{"compound": "Li3LaSb2", "space_group": "P-3m1, trigonal", "method": "r2SCANh", "calculated direct band gap [eV]": 1.337}
{"compound": "Co2B", "space_group": "I4/mcm, tetragonal", "system": "+0.8% biaxial strain in the (001) plane", "method": "PBEsol+DMFT", "calculated bandgap [eV]": 0.0, "measured": "unstrained Co2B (I4/mcm): band gap = 0 eV (a metal, no gap)"}